r²SCAN run on CdTiN2 (P3m1) finished: reciprocal of the direction-averaged inverse hole effective mass = 0.402 m₀